First-principles data

r²SCAN-D4//ωB97X-D3(BJ) run on gas-phase dissociative electron attachment e⁻ + Sn(CH2SiMe3)Cl3 → Sn(CH2SiMe3)Cl2⁻ + Cl (remark: not checked against measurements) finished: thermochemical threshold at 0 K = 0.63 eV
r²SCAN-D4//ωB97X-D3(BJ) run on gas-phase negative ion formation via e⁻ + WCl5(AsH3) → WCl4(AsH3) + Cl⁻ (remark: not checked against measurements) finished: thermochemical threshold at 0 K = -0.74 eV
ωB97M-V//ωB97X-D3(BJ) run on gas-phase dissociative ionization e⁻ + SnCpCl3 → SnCl3⁺ + Cp + 2 e⁻ (remark: not checked against measurements) finished: thermochemical threshold at 0 K = 10.87 eV
ωB97M-V//ωB97X-D3(BJ) run on the gas-phase dissociative electron attachment e⁻ + SiMe2(NHSiMe3) → SiMe(NHSiMe3) + CH3⁻ (remark: not checked against measurements) finished: thermochemical threshold at 0 K = 1.98 eV
CCSD(T)//ωB97X-D3(BJ) run on dipolar dissociation (DD) channel e⁻ + WHF4 → F⁻ + [WHF3]⁺ + e⁻ (gas phase) (remark: not checked against measurements) finished: thermochemical threshold at 0 K = 10.20 eV
B2GP-PLYP-D3(BJ)//ωB97X-D3(BJ) run on the gas-phase ion-pair formation e⁻ + TaOBr2 → TaOBr⁺ + Br⁻ + e⁻ (remark: not checked against measurements) finished: thermochemical threshold at 0 K = 9.16 eV
B2GP-PLYP-D3(BJ)//ωB97X-D3(BJ) run on SiH2I + Cl⁺ + 2e⁻ channel in the electron ionization of gas-phase SiH2ClI (remark: not checked against measurements) finished: thermochemical threshold at 0 K = 17.40 eV
PBE0-D3(BJ)//ωB97X-D3(BJ) run on the gas-phase dissociative ionization e⁻ + SiH3Et → SiH2Et⁺ + H + 2 e⁻ (remark: not checked against measurements) finished: thermochemical threshold at 0 K = 10.83 eV
ωB97M-V//ωB97X-D3(BJ) run on gas-phase dissociative ionization e⁻ + TiCl2(NEt2) → TiCl(NEt2)⁺ + Cl + 2 e⁻ (remark: not checked against measurements) finished: thermochemical threshold at 0 K = 11.07 eV
PBE0-D3(BJ)//ωB97X-D3(BJ) run on HfClBr2 + Br⁺ + 2e⁻ channel in the electron ionization of gas-phase HfClBr3 (remark: not checked against measurements) finished: thermochemical threshold at 0 K = 16.26 eV
ωB97M-V//ωB97X-D3(BJ) run on gas-phase dissociative ionization e⁻ + Ti(iPr)Cl3 → TiCl3 + iPr⁺ + 2 e⁻ (remark: not checked against measurements) finished: thermochemical threshold at 0 K = 9.12 eV
ωB97M-V//ωB97X-D3(BJ) run on gas-phase reaction e + MnF → F⁺ + Mn + 2e (remark: not checked against measurements) finished: thermochemical threshold at 0 K = 21.83 eV
PBE0-D3(BJ)//ωB97X-D3(BJ) run on NbCl4⁺ + NCO + 2e⁻ channel in electron ionization of gas-phase NbCl4(NCO) (remark: not checked against measurements) finished: thermochemical threshold at 0 K = 10.95 eV
B2GP-PLYP-D3(BJ)//ωB97X-D3(BJ) run on the gas-phase dissociative ionization e⁻ + GaHFCl → GaFCl + H⁺ + 2 e⁻ (remark: not checked against measurements) finished: thermochemical threshold at 0 K = 16.84 eV
r²SCAN-D4//ωB97X-D3(BJ) run on gas-phase electron-impact dissociative ionization e + SiF3 → SiF2⁺ + F + 2e (remark: not checked against measurements) finished: thermochemical threshold at 0 K = 15.23 eV
B2GP-PLYP-D3(BJ)//ωB97X-D3(BJ) run on gas-phase dissociative ionization e⁻ + Ru(allyl)Cl(CO) → Ru(allyl)Cl + CO⁺ + 2 e⁻ (remark: not checked against measurements) finished: thermochemical threshold at 0 K = 16.37 eV
ωB97M-V//ωB97X-D3(BJ) run on gas-phase dissociative electron attachment e⁻ + SiH3(iBu) → SiH3 + iBu⁻ (remark: not checked against measurements) finished: thermochemical threshold at 0 K = 3.60 eV
PBE0-D3(BJ)//ωB97X-D3(BJ) run on gas-phase negative ion formation via e⁻ + PbI4 → PbI3 + I⁻ (remark: not checked against measurements) finished: thermochemical threshold at 0 K = -1.41 eV
CCSD(T)//ωB97X-D3(BJ) run on the gas-phase dissociative electron attachment e⁻ + BH(OEt) → B(OEt)⁻ (as loosely held pieces) + H (remark: not checked against measurements) finished: thermochemical threshold at 0 K = 1.46 eV
r²SCAN-D4//ωB97X-D3(BJ) run on Cl-loss channel forming In(AsH3)⁻ in DEA to gaseous InCl(AsH3) (remark: not checked against measurements) finished: thermochemical threshold at 0 K = 3.87 eV
CCSD(T)//ωB97X-D3(BJ) run on NbFCl + Cl⁺ + 2e⁻ channel in the electron ionization of gas-phase NbFCl2 (remark: not checked against measurements) finished: thermochemical threshold at 0 K = 17.26 eV
PBE0-D3(BJ)//ωB97X-D3(BJ) run on Cl-loss channel forming CrOCl3⁻ in DEA to gaseous CrOCl4 (remark: not checked against measurements) finished: thermochemical threshold at 0 K = -3.66 eV
r²SCAN-D4//ωB97X-D3(BJ) run on the gas-phase dissociative ionization e⁻ + CdS → Cd + S⁺ + 2 e⁻ (remark: not checked against measurements) finished: thermochemical threshold at 0 K = 11.54 eV
r²SCAN-D4//ωB97X-D3(BJ) run on H-loss channel forming GeH(OH)2⁻ in DEA to gaseous GeH2(OH)2 (remark: not checked against measurements) finished: thermochemical threshold at 0 K = 1.54 eV